Q: What does PBEsol give for SrAl2SnO6 [P4/mmm]?
A: The formation energy from the elements is -2.4 eV per atom.